Calculated properties

DFT-PBE gives a two-dimensional crystal of LuTe₃ an E_vac − EF of 4.77 eV.
DFT (LDA) gives a two-dimensional crystal of WAsBr an E_vac − EF of 4.67 eV.
HSE03 gives a two-dimensional crystal of HfSSe (using the MoSSe cell parameters) (remark: doubtful: this k-mesh is coarse for a metal) an E_vac − EF of 5.66 eV.
DFT-HSE06 predicts that a two-dimensional crystal of SbVTe₄ (remark: doubtful: this k-mesh is coarse for a metal) has an E_vac − EF of 5.27 eV.